Crystal	Symmetry	System	Functional	Remark	Result
orthorhombic SrCa$_2$MgPb$_2$	Pmn2$_1$	-	GGA-PBE	-	formation enthalpy -0.43 eV/atom
ordered AlSe$_{0.5}$S$_{0.5}$	-	Se-site Sb (Sb$_{\mathrm{Se}}$) in a sheet, 1 of 9 replaced	r²SCAN	doubtful	total spin moment m$_s$ of the cell 1 Bohr magnetons
rhombohedral ScAsSe$_2$Te	R3m	-	PBE+D3(BJ)	-	lattice parameter along the a axis 3.873 Å; lattice parameter c 27.73 Å; theoretical density 5.605 g/cm^3; mean NN distance 2.713 Å; mean interlayer d-spacing 9.244 Å
monoclinic TiNb$_2$Mo$_4$	Cm	Nb-site Sn (Sn$_{\mathrm{Nb}}$) (14-fold site), 1 of 8 replaced	r2SCAN+SOC	-	mean density of states in a window of roughly ±0.4 eV centred on E$_F$ 0.725 states/eV per atom